First-principles data

amorphous Ga-Zn oxide (Ga:Zn = 1:1), O atom (bonded to 3 Ga; 3.80 Å from the defect) at an O vacancy (charge +2; the missing O was bonded to 1 Ga and 3 Zn; nearest metals Ga at 2.1 Å, Zn at 2.7 Å, Zn at 2.8 Å, Zn at 2.9 Å and Ga at 3.2 Å) / r2SCAN (remark: not checked against measurements; a learned potential made the glass; includes a lasting rearrangement of the glass; without the cell's charged background, about 0.2 eV higher per unit of positive charge; with the core hole its sign may differ) / initial-state O 1s core-level shift (CLS) from the mean O binding energy in the defect-free film: 0.73 eV / initial-state oxygen 1s core-electron binding energy minus that of the same atom without the defect: 0.46 eV
zincblende GaAs, Ta substitutional on Ga (Ta_Ga), charge +1, 1 unpaired electron, no free-carrier scattering / HSE06 (partly with r2SCAN force constants) + T-matrix and Boltzmann transport (remark: the same calculation in r2SCAN missed its lab check on dopants that give free carriers; the defect's scattering is probably a little low; leaves out scattering by the defect's spin or reorientation; from a small supercell, whose images affect the defect strongly; rough, as its distortion may be an artifact of one k-point; the force constants are rough) / lattice thermal conductivity at room temperature for a defect concentration of 1 × 10¹⁷ cm⁻³: 46.1 W/m-K / phononic thermal conductivity at room temperature with 1 × 10¹⁸ defects per cubic centimeter: 45.0 W/m-K / lattice thermal conductivity at room temperature for a defect concentration of 1 × 10¹⁹ cm⁻³: 38.5 W/m-K / κ_latt(300 K) at a defect concentration of 1×10²⁰ cm⁻³: 22.4 W/m-K / phonon thermal conductivity at room temperature and a defect density of 1 × 10²¹ cm⁻³: 8.24 W/m-K
metathesis reaction GeH₄ + Al(C₂H₅)₃ → GeH₃CH₂CH₃ + AlH(C₂H₅)₂ in the gas phase / CCSD(T)//ωB97X-D3(BJ) (remark: not checked against measurements) / H(products) − H(reactants) at 298 K: 5.2 kJ mol⁻¹
*CH₂C(C)O → *CHC(C)O + *H on the Al/Ru-terminated RuAl(110) facet / harmonic transition-state theory on RPBE//rev-vdW-DF2 / log10(k_1/s⁻¹), forward step, T = 200 °C: -0.4 / log10(k_1/s⁻¹), forward step, T = 300 °C: 2.0 / log10(k_1/s⁻¹), forward step, T = 400 °C: 3.6 / log10 of the site-normalized backward rate constant in s⁻¹ at unit coverages, 300 °C: 2.5
gaseous SnMe(NMe2)2, name: bis(dimethylamido)(methyl)tin / G0W0@ωB97X-D3(BJ)//ωB97X-D3(BJ) (remark: not checked against measurements) / ionization energy of occupied level 7, counted from the highest, degenerate levels grouped: 10.7 eV / ionization energy of occupied level 8, counted from the highest, degenerate levels grouped: 11.0 eV / ionization energy of occupied level 9, counted from the highest, degenerate levels grouped: 12.8 eV / ionization energy of occupied level 10, counted from the highest, degenerate levels grouped: 13.4 eV / ionization energy of occupied level 11, counted from the highest, degenerate levels grouped: 13.6 eV / ionization energy of occupied level 12, counted from the highest, degenerate levels grouped: 13.9 eV
zb-AlN:Sb with Sb on 8.33% of cation sites, stress-free, one quasi-random Al44Sb4N48 cell / r2SCAN+rVV10 / V/N_cation: 21.67 Å^3
amorphous InGaZnO4 of low density (4.75 g/cm³), O atom (neighbours Ga at 1.85 Å (which has 4 O), Zn at 1.99 Å (4 O), In at 2.04 Å (5 O)), defect-free, quenched sample 6, 1 eV broadening, energy scale calibrated to ZnO's measured peak / LAK with a full core hole on r2SCAN geometries (remark: such values missed their lab check; a learned potential made the glass) / O K-edge absorption onset at a cross section of 0.25 Mb: 531.76 eV / center of mass of the O K-edge XAS spectrum between 528 and 548 eV: 538.42 eV / O K-edge XAS peak position (1st of 4 peaks): 533.9 eV / energy of the 2nd of 4 peaks in the O K-edge XANES: 537.9 eV / energy of the 3rd of 4 peaks in the O K-edge XAS spectrum: 542.7 eV / O K-edge XAS peak position (4th of 4 peaks): 545.3 eV
Sc/Cl co-substituted rutile TiO₂ (1 Ti-site Sc and 1 O-site Cl per 16 f.u.), lowest arrangement found, stress-free, space group Cm, the ideal rutile cell's axes a ≤ b / r2SCAN+rVV10 (remark: not checked against measurements; the rutile cell can't hold a distortion that may lower it; the cell is polar, so this may be a frozen ferroelectric's response; undoped rutile TiO2 comes out much too soft; includes local shifts around the defects) / ionic polarisation using formal charges: 19.0 μC/cm2
hydroxylated monoclinic ZrO₂(1̄11) surface (4.5 bridging OH/nm²), surface Zr atom (bonded to 6 O, and to Cl of the adsorbate; 1.6 Å below the adsorbate-free surface's top heavy atom; one of 2 alike) beside the adsorbed product of the step O-H* + BCl3 → O-BCl2* + HCl, coverage 0.75 per nm² / r2SCAN on r2SCAN+rVV10 geometries (remark: the product may have lower forms) / ground-state Bader charge of Zr: 2.63 e / Bader charge on Zr in the core-hole state, including the charge of the hole: 2.68 e / range of initial-state Zr 3d5/2 core-level shifts among like atoms (max − min): 0.25 eV
alpha-Al₂O₃ (space group R3̄c), Ta interstitial (Taᵢ), charge 0, spin 1/2, about C1 symmetry, nucleus: O with 3 Al at 1.81 to 1.93 Å and 1 Ta at 2.18 Å, 2.18 Å from the atom with the most spin / r2SCAN on HSE06 geometries (remark: in a test radical the isotropic part was over 25% off the all-electron value) / isotropic hyperfine interaction with the oxygen-17 nucleus: -6.98 MHz / anisotropic ¹⁷O hyperfine coupling constant b (A∥ = a + 2b): -4.98 MHz
initially bare amorphous HfO2, then modified (O replaced by 2 Cl: 2.5 per nm²), recoil ejection of HfCl4 from the surface, kick along the outward normal to the group HfCl4 as a whole with ligands that it shared with its neighbours, which has 2 Hf-O and 4 Cl-Hf bonds to the surface and whose Hf lies 2.38 Å below the highest atom, 1.19 nm² cell at 0 K, one trajectory after a recoil of 12.88 eV / r2SCAN molecular dynamics (remark: may be off, as the trajectory didn't conserve energy well; a learned potential made the glass) / atomic-sphere magnetic moment of the HfCl₄ group at t = 287.03 fs: 0.00 Bohr magnetons
Ta (space group Im-3m), interstitial O at the 1/2⟨111⟩ 71° mixed dislocation, Burgers vector 1/2⟨111⟩, line along ⟨111⟩, glide plane (110), one defect per 8.5 Å of line / RPBE on PBEsol geometries (remark: the same calculation in r2SCAN missed its lab check) / segregation energy to the dislocation, sign chosen so that positive means attraction: 0.24 eV
amorphous phase of In-Ga-Zn-O with 1:4:1 cation stoichiometry, Ga atom (bonded to 4 O; 3.52 Å from the defect) at an O vacancy holding one H (charge +1; as H on metal; the missing O was bonded to 1 In, 1 Ga and 1 Zn; nearest metals Ga at 2.1 Å, Zn at 2.1 Å, In at 2.7 Å, Ga at 2.7 Å and Zn at 3.1 Å) / LAK on r2SCAN geometries (remark: such values missed their lab check; a learned potential made the glass) / ⁷¹Ga C_Q: -17.2 MHz
HfSSe/SnS₂ heterobilayer (HfSSe on top, ordered Se-Hf-S from the bottom) under interlayer sliding from AbC AbC to AbC BcA stacking, sites lettered from the bottom, anions in capitals, strained to a common lattice / LDA (remark: not checked against measurements) / maximum interlayer shear stress for sliding out of AbC AbC stacking: 578 MPa
fragmentation of the cyclic adsorbate C(CH₂CH₃)(SiI₂)CHCHCHCH into ethyl-Cp and SiI₂ adspecies on the cobalt/silicon-terminated (110) facet of CoSi₂ / optB88-vdW//rev-vdW-DF2 (remark: the same calculation in rev-vdW-DF2 missed its lab check) / barrier height from the adsorbed reactant to the transition state: 0.61 eV
gas-phase ligand exchange PtH2(MeCp)(CH3) + SiH4 → PtH3(MeCp) + SiH3CH3 / ωB97M-V//ωB97X-D3(BJ) (remark: not checked against measurements; a far lower saddle may exist) / 298 K activation enthalpy for the singlet channel measured from the separated-reactant asymptote: 196.8 kJ mol⁻¹
quartz (SiO₂) (space group P3₂21), Hf-F pair (Hf_Si–F_O), net spin 0 μB at charge +1 and 1 μB at charge 0, in a metastable form at charge 0 / HISS (remark: it has rearranged away from the named sites; one charge is never the lowest (negative U); one vibration describes it poorly; such barriers missed their lab check, and real ones can be far lower) / activation barrier for capture of an electron at charge +1, Marcus model: 0.00 eV
gaseous SiF3(OPh), name: trifluoro(phenoxy)silane / binary-encounter-Bethe (BEB) theory on G0W0 levels//ωB97X-D3(BJ) (remark: this method missed its lab check) / total electron ionization (EI) cross-section maximum: 19.7 Å²
ferroelectric NbLiO₃ (space group R3c), Na substitutional on Nb (Na_Nb) / DD-RSH-CAM / shortest Na–O separation, defect charge +2: 2.15 Å / Na off-site displacement, q = +2: 0.56 Å
the reaction Al(acac)Cl* → Al(acac)* + Cl* on Al-terminated Ni2Al3(10-11), acac: acetylacetonate / harmonic transition-state theory on RPBE//rev-vdW-DF2 (remark: the saddle has no imaginary mode on a rigid slab) / log10(k_1/s⁻¹), forward step, T = 200 °C: 3.9 / log10(k_1/s⁻¹), forward step, T = 300 °C: 5.4 / log10(k_1/s⁻¹), forward step, T = 400 °C: 6.5 / log10 of the site-normalized backward rate constant in s⁻¹ at unit coverages, 300 °C: 7.9
β-Si3N4 (space group P63/m), Se on N's site, charge -2, spin 1/2, on the N site with 3 Si at a mean 1.74 Å, about C1 symmetry, nucleus: N with 3 Si at 1.71 to 1.79 Å, 1.79 Å from the atom with the most spin / DD-PBE0 on HSE06 geometries (remark: this charge is never the stable one) / a_iso(¹⁴N): 42.0 MHz / ¹⁴N anisotropic hyperfine constant b (A∥ = a + 2b): 2.98 MHz / ¹⁴N quadrupole coupling constant e²qQ/h: -2.38 MHz / net unpaired spin inside the atomic Voronoi polyhedron: 0.073 electrons
gaseous CoCp(NMe3), name: (cyclopentadienyl)(trimethylamine)cobalt / G0W0@ωB97X-D3(BJ)//ωB97X-D3(BJ) (remark: not checked against measurements) / ionization energy of occupied level 1, counted from the highest, degenerate levels grouped: 5.6 eV / ionization energy of occupied level 2, counted from the highest, degenerate levels grouped: 6.3 eV / ionization energy of occupied level 3, counted from the highest, degenerate levels grouped: 6.3 eV / ionization energy of occupied level 4, counted from the highest, degenerate levels grouped: 6.5 eV / ionization energy of occupied level 5, counted from the highest, degenerate levels grouped: 7.1 eV / ionization energy of occupied level 6, counted from the highest, degenerate levels grouped: 7.4 eV
W/o-Hf₀.₅Zr₀.₅O₂/W stack in short circuit ((001)-oriented Pca2_1 film, (110)-oriented metal), 8 cation planes thick, ordered alloy, bcc W strained to fit the film, abrupt single-domain model, polarization counted from cubic fluorite, with 1/2 O removed and 1/2 F added for each outermost cation at its top interface, polarized toward the top interface / PBEsol on r2SCAN+rVV10 geometries (remark: not checked against measurements) / out-of-plane internal field E_int in the film (positive if parallel to the polarization): 1.8 MV/cm
adsorbate-free Si(001)-(2×1) strained biaxially by −3.0% in the surface plane, neutral In atom on Si's site, 2.22 nm² cell / HSE06-D3(BJ)//r2SCAN+rVV10 (remark: r2SCAN+rVV10 missed its lab check; its electronic state is in doubt; may include the trapping of the dopant's carrier) / E_seg(9→1), top layer, negative = favourable: -1.56 eV / ΔE_seg (L9 → L2), <0 favourable: -0.96 eV / energy change on moving the atom from the ninth to the third layer, between dimer rows: -0.52 eV / segregation energy from the ninth to the third atomic layer (under a dimer row), negative if favourable: -0.89 eV / segregation energy from the ninth to the fourth atomic layer (between the dimer rows), negative if favourable: -0.40 eV / E_seg, 9th → 6th layer (negative if favorable): -0.08 eV
a Si vacancy near the interface of nitrided SiO2 on Si0.75Ge0.25(110) strained to Si, 8.5 Å into the Si0.75Ge0.25 from interface 1, at a site bonded to 3 Ge + 1 Si / r2SCAN (remark: one site in one model; one charge is only metastable; the same calculation in HSE06 missed its lab check) / ε(+2/+1) − E_VBM, Si₀.₇₅Ge₀.₂₅: -0.39 eV / ε(+1/0) − E_VBM, Si₀.₇₅Ge₀.₂₅: -0.21 eV / ε(-1/-2) − E_VBM, Si₀.₇₅Ge₀.₂₅: 0.58 eV / ε(-2/-3) − E_VBM, Si₀.₇₅Ge₀.₂₅: 0.89 eV
a shorted capacitor of wurtzite Al0.67Sc0.33N (0001) between Ru(0001) electrodes, 8 cation planes thick, ordered alloy with zigzag chains of the rarer cation, hcp Ru strained to fit the film, abrupt single-domain model, with 2/3 N added for each outermost cation at its top interface, polarized toward the top interface, at the interface that the polarization points away from / r2SCAN+rVV10 (remark: not checked against measurements) / surface density of contacts between the film's Sc and the electrode's Ru: 13.3 per nm² / minimum Sc(film)–Ru(electrode) interatomic distance d_min: 2.70 Å / mean interfacial bond length between film Sc and electrode Ru: 3.13 Å
bare (112̄0)-oriented 4H-SiC, etch step CHF3(g) → CF2 (on 1 C and 1 Si) + F (on 1 Si) + H (on 1 C) (CHF3 breaking its C-F bond), 1.07 nm² cell / r2SCAN+rVV10 (remark: other bonds change too) / F-C separation at the saddle point (bond broken in the reaction): 1.86 Å / lower bound on the imaginary frequency of the transition state: 519 cm-1
initially unpassivated gold (100) surface with sulfur adsorbed to an areal density of 3.0 atoms/nm², 1.34 nm² cell / r2SCAN+rVV10 / mean Bader charge before modification of surface Au bonded to 1 S of the added atoms: -0.05 e / mean net atomic charge (Bader) after modification, surface Au with 1 added S neighbours: 0.07 e / initial mean bond distance to back-bonded Au neighbours, intact bonds, for surface Au that takes up 1 added S: 2.891 Å / mean Au–Au back-bond length after modification, intact back bonds of surface Au bonded to 1 added S: 2.914 Å
amorphous Ga-Zn oxide (Ga:Zn = 1:5), O atom (neighbours Zn at 1.97 Å (which has 3 O), Zn at 1.98 Å (4 O), Zn at 1.98 Å (3 O), Zn at 1.98 Å (4 O); 2.65 Å from the defect) at an O vacancy (charge 0; the missing O was bonded to 4 Zn; nearest metals Zn at 1.5 Å, Zn at 1.8 Å, Zn at 1.9 Å, Zn at 2.5 Å and Zn at 3.3 Å), 1 eV broadening, energy scale calibrated to ZnO's measured peak / r2SCAN with a full core hole (remark: not checked against measurements; a learned potential made the glass) / maximum cross-section σ_max of the 1st of 3 O K-edge absorption peaks: 0.90 Mb / σ_peak (O K-edge, 2nd of 3 peaks): 0.99 Mb / maximum cross-section of the 3rd of 3 peaks in the O K-edge absorption spectrum: 0.53 Mb
amorphous phase of In-Ga-Zn-O with 1:2:1 cation stoichiometry, O atom (neighbours Ga at 1.90 Å (which has 5 O), Ga at 1.92 Å (4 O), Zn at 2.08 Å (4 O), Zn at 2.31 Å (4 O)), defect-free, quenched sample 8, rearranged to a lower form, 1 eV broadening, energy scale calibrated to ZnO's measured peak / r2SCAN with a full core hole (remark: such values missed their lab check; a learned potential made the glass) / O K-edge absorption onset at a cross section of 0.25 Mb: 532.65 eV / center of mass of the O K-edge XAS spectrum between 528 and 548 eV: 538.26 eV / O K-edge XAS peak position (1st of 2 peaks): 534.6 eV / energy of the 2nd of 2 peaks in the O K-edge XANES: 537.8 eV
wurtzite GaN (space group P63mc), B on Ga's site next to a vacancy of N, charge +3, Cs symmetry, local vibrational mode: the 2nd highest of 9 / r2SCAN / mode frequency (harmonic): 924 cm-1 / harmonic LVM frequency for ¹⁰B instead of ¹¹B at the defect B site: 955 cm-1
ZrN (space group Fm3̄m), cleavage along the (210) plane, cut between atomic planes 1.03 Å apart, with Zr and N outermost on both sides / r2SCAN (remark: not checked against measurements; r2SCAN probably overstates the clean faces' magnetism) / ideal work of separation to form two surfaces relaxed with (1×1) periodicity: 4.55 J/m^2 / rigid W_sep (both faces together, unrelaxed): 5.19 J/m^2 / maximum traction under rigid separation: 36.3 GPa / separation δ at maximum traction: 0.53 Å / rigid separation energy per cut bond: 1.27 eV